{"formula": "gas-phase oxidative addition IrCp + H2O → IrHCp(OH)", "xc": "ωB97X-D3(BJ)", "ΔS‡(298 K, 1 bar) relative to separated reactants on the singlet surface [J/(mol K)]": -164.4, "ΔZPE‡ (singlet, relative to separated reactants) [kJ mol⁻¹]": -0.3}
{"formula": "isolated Si atom on Ru(0001) precovered with 1 ML of fcc-site H", "xc": "RPBE", "remark": "not checked against measurements", "energy of adsorption from the free atom (negative for stable adsorption) [eV]": -4.146}
{"formula": "H-passivated Si(111)", "case": "reaction GeH3SiH3(g) + H* → SiH3* + GeH4(g) (exchange with a surface group; the molecule's Si atom gives one of its own H atoms to the leaving group, and takes the surface's) at a surface Si atom, lateral cell size 1.15 nm²", "xc": "HSE06-D3(BJ)//r²SCAN+rVV10", "remark": "its k-points omit Γ, so the gap may be too wide", "theoretical thin-slab band gap including surface states before the reaction [eV]": 1.68, "ε_HOMO of the starting slab relative to the vacuum level [eV]": -5.24, "lowest unoccupied energy level of the starting slab with respect to vacuum [eV]": -3.56, "theoretical E_gap (thin slab, incl. surface states, TS) [eV]": 1.68, "theoretical final-state band gap E_g of the thin slab (with surface states, without any gas-phase product) [eV]": 1.68, "highest occupied level of the slab relative to the vacuum level after the reaction and removal of any gaseous product [eV]": -5.23}
{"formula": "magnesium monoxide", "sg": "No. 225", "case": "lithium substitutional on magnesium, charge +1, spin 1, about Cs symmetry, nucleus: O with 5 Mg at 2.07 to 2.11 Å and 1 Li at 2.09 Å, 2.97 Å from the atom with the most spin", "xc": "HSE06 hybrid DFT", "remark": "HSE06, which gave the structure, may spread the hole too far", "a_iso(¹⁷O) [MHz]": -4.20, "anisotropic part b of the ¹⁷O hyperfine interaction (A∥ = a_iso + 2b) [MHz]": -6.60, "e²qQ/h for ¹⁷O [MHz]": -1.43, "quadrupole asymmetry parameter": 0.28, "spin-up minus spin-down electron count in the atom's Voronoi cell [electrons]": 0.095, "s contribution to the site's PAW-sphere spin magnetisation [electrons]": 0.002}
{"formula": "an O vacancy in amorphous In-Ga-Zn oxide (In:Ga:Zn = 3:1:1)", "case": "mean over samples", "xc": "DD-PBE0", "remark": "a learned potential made the glass; not checked against measurements; some of its traps are shallow in r2SCAN, and may ionise in a larger cell", "trap depth below E_C of the (+2/0) level, with the energetically preferred site taken for each charge [eV]": -0.11}
{"formula": "hydroxylated anatase TiO2(001), with 4.7 terminal OH per nm²", "case": "reaction O-H* + TiI4 → O-TiI3* + HI (first ligand exchange), 1.28 nm² cell", "xc": "r²SCAN+rVV10", "remark": "other bonds change too", "zero-point correction to E_ads before reaction [eV]": 0.01}
{"formula": "gas-phase reaction MoH2Cp2 + SiCl(OSiH3)3 → MoHCp2Cl + SiH(OSiH3)3", "case": "second reactant: a molecular model of a chloride; surface modeled: silica", "xc": "PBE0-D3(BJ)//ωB97X-D3(BJ)", "remark": "not checked against measurements", "enthalpy barrier at 298 K with respect to the free reactants on the singlet potential energy surface [kJ mol⁻¹]": 135.1}
{"formula": "lone Au ad-atom on Mo(211)", "xc": "transition-state theory on RPBE with r²SCAN+rVV10's prefactor", "remark": "the same calculation in r2SCAN+rVV10 missed its lab check on barriers", "single-path hopping rate in the most favourable direction at 25 °C [s⁻¹]": 5.3e+08, "single-path hopping rate in the most favourable direction at 100 °C [s⁻¹]": 2.3e+09, "single-path hopping rate in the most favourable direction at 250 °C [s⁻¹]": 1.3e+10, "single-path hopping rate in the most favourable direction at 400 °C [s⁻¹]": 3.3e+10}
{"formula": "In-Ga-O in the amorphous phase (In:Ga at. ratio 1:2)", "case": "In atom (bonded to 5 O; to 6 O without the defect; 3.42 Å from the defect) at interstitial H (charge +1; as a hydroxyl; nearest metals Ga at 2.3 Å, Ga at 2.4 Å, In at 2.8 Å, Ga at 3.0 Å and Ga at 3.0 Å)", "xc": "HSE06 on r²SCAN geometries", "remark": "such values missed their lab check, which had only other elements; a learned potential made the glass", "C_Q(¹¹⁵In) [MHz]": -251}
{"formula": "4H-carborundum", "case": "phosphorus substitutional on carbon complexed with a titanium substitutional on silicon, 4H polytype, charge +1, on the C site with 4 Si at 1.89 Å and the Si site with 4 C at 1.88 to 1.89 Å, atom: Ti with 4 C at 1.98 to 2.31 Å, 1 P at 2.39 Å and 3 Si at 2.64 Å, part of the defect", "xc": "PBEsol ΔSCF on r²SCAN geometries", "remark": "such values missed their lab check, which had only other elements", "Ti 2p core-level shift with respect to Ti_Si in the 0 charge state [eV]": 0.03}
{"formula": "Zr-doped GaN (P63mc, 6.25% of Ga sites substituted, 2.7×10²¹ cm⁻³)", "case": "neutral dopants on a regular lattice, r2SCAN cell of the dopant-free crystal, SOC off", "xc": "HSE06 on r²SCAN geometries", "remark": "not checked against measurements; dopant states pin the Fermi level, so the carrier count is an estimate", "Ē(third-lowest majority-spin Zr d level, CB) − E_VBM [eV]": 5.89, "bottom of the third-lowest majority-spin Zr d level in the conduction band (above the valence band edge) [eV]": 5.79, "top of the third-lowest majority-spin Zr d level in the conduction band (above the valence band edge) [eV]": 6.32, "third-lowest majority-spin Zr-d level occupancy in the conduction band [%]": 0.0, "share on Zr of the third-lowest majority-spin Zr d level in the conduction band [%]": 44}
{"formula": "Ga-Zn-O in the amorphous phase (Ga:Zn at. ratio 1:5)", "case": "O atom (bonded to 1 Ga and 2 Zn; 2.30 Å from the defect) at interstitial H (charge -1; as H on metal; nearest metals Zn at 1.6 Å, Zn at 1.7 Å, Zn at 3.1 Å, Zn at 3.5 Å and Ga at 3.5 Å)", "xc": "r2SCAN meta-GGA", "remark": "not checked against measurements; a learned potential made the glass; usually not the lowest form at this charge; includes a lasting rearrangement of the glass; without the cell's charged background, about 0.2 eV higher per unit of positive charge; with the core hole its sign may differ", "initial-state O 1s core-level binding energy shift relative to the O average in the defect-free film [eV]": -0.48, "initial-state contribution to the O 1s binding energy shift, referenced to the same atom with no defect present [eV]": -0.23}
{"formula": "gas-phase dissociative ionization e⁻ + Zr(SiH3)(NMe2)3 → Zr(NMe2)3⁺ + SiH3 + 2 e⁻", "xc": "B2GP-PLYP-D3(BJ)//ωB97X-D3(BJ)", "remark": "not checked against measurements", "thermodynamic threshold (T = 0 K) [eV]": 8.02}
{"formula": "α-quartz silicon(IV) oxide", "sg": "No. 154", "case": "magnesium substitutional on silicon complexed with a lithium interstitial, charge 0, spin 1/2, about C1 symmetry, nucleus: Si with 4 O at 1.59 to 1.67 Å, 1.67 Å from the atom with the most spin", "xc": "r²SCAN on HSE06 geometries", "remark": "the isotropic part lacks core polarization", "²⁹Si a_iso [MHz]": 33.1, "²⁹Si anisotropic hyperfine parameter b (with A∥ = a + 2b) [MHz]": -0.60}
{"formula": "Ni2Al3", "sg": "No. 164", "case": "magnesium substitutional on nickel, chemical-potential range limited by precipitation of the pure elements or by vacancies forming spontaneously, without other compounds as competing phases", "xc": "optB86b-vdW on r²SCAN geometries", "remark": "not checked against measurements", "solution energy of Mg under Ni-rich conditions, relative to bulk Mg [eV]": 2.59, "solution energy of Mg under Al-rich conditions, relative to bulk Mg [eV]": 1.05}
{"formula": "InAlP2", "sg": "No. 115", "case": "scandium substitutional on indium", "xc": "DD-RSH-CAM", "shortest Sc–P separation, defect charge 0 [angstrom]": 2.52, "off-center displacement of Sc (charge state 0) [angstrom]": 0.01}